Simulation summary

compound; system; functional; remark; IR intensity per cell with the field normal to the surface [km/mol]
α-cristobalite SiO₂(101) with a single-silanol density of 4.9 nm⁻²; "band of the antisymmetric Si-C stretch of CH3 bonded to Si (mixed with the motion of the slab's own bonds; rock of CH3 bonded to Si; 2 modes per cell) at the reacting site before the step O-SiMe3* + ZrCl4 → O-ZrCl3* + SiMe3Cl (earlier: SiMe3(NMe2) binds at O-H and loses NMe2 as HNMe2), in-plane cell area of 1.6 nm²"; rev-vdW-DF2; "not checked against measurements; less sure, as it couples to atoms that were held"; 0.1
clean p(2×2)-reconstructed Si(100) surface with asymmetric dimers; band of the symmetric C-H stretch of CH3 bonded to Si (3 modes per cell) at the reacting site after the step SiMe3Cl → SiMe3* + Cl*, in-plane cell area of 1.2 nm²; DFT-PBEsol; "not checked against measurements; the product may have lower forms"; 1.6
adsorbate-free β-Si₃N₄(0001) surface; "band of the N-C stretch of CH3 bonded to N (mixed with the C-C stretch of CH3 bonded to C; the lower in wavenumber of 2 such; one mode per cell) at the reacting site after the step Hf(NEtMe)4 → Hf(NEtMe)3* + NEtMe*, in-plane cell area of 1.5 nm²"; rev-vdW-DF2; "not checked against measurements; the product may have lower forms"; 0.1